CuNb2Sn in P4/mmm, no. 123
functional: r2SCAN
cell parameter a: 3.957 Å
lattice constant c: 4.384 Å

NiCr2S4 in I41/amd, Zn substituting for Ni, 1 in 4
functional: PBEsol
remark: doubtful
cell parameter a: 6.797 Å
lattice constant c: 9.615 Å
average distance from the impurity site to the 4 nearest atoms: 2.278 Å
change in cell volume per atom: 2.250 %

Co3Ge8Ni in C2, no. 5
functional: r2SCAN
cell parameter a: 5.627 Å
lattice parameter b: 10.78 Å
lattice constant c: 5.627 Å
crystal density: 7.943 g/cc
mean nearest-neighbour (NN) spacing: 2.444 Å
lattice angle β of the conventional cell: 90.06 °

CrHf2N6Zr3 in P-3m1, no. 164, substitutional Ti on the Zr site (site 2 of 2), site fraction 1/9
functional: PBEsol
cell parameter a: 3.168 Å
lattice constant c: 15.13 Å
average distance from the impurity site to the 6 nearest atoms: 2.192 Å
change in cell volume per atom: -1.102 %

AlB2-type B2V in P6/mmm, no. 191
functional: r2SCAN
cell parameter a: 2.985 Å
lattice constant c: 3.014 Å
experiment: a = 2.998, c = 3.055 Å (C32 (AlB2 type))

V5Rh4Pd in P4/mmm, Ni substituting for Rh (site 1 of 2), 25% Ni
functional: r2SCAN
cell parameter a: 2.674 Å
lattice constant c: 18.45 Å
average distance from the impurity site to the 12 nearest atoms: 2.603 Å
change in cell volume per atom: -2.314 %

C2Mo3N2Ti5 in C2, no. 5
functional: r2SCAN
cell parameter a: 5.887 Å
lattice parameter b: 8.679 Å
lattice constant c: 5.945 Å

Ta2W3Mo3 in Pmm2
functional: r2SCAN
cell parameter a: 3.190 Å
lattice parameter b: 4.507 Å
lattice constant c: 9.036 Å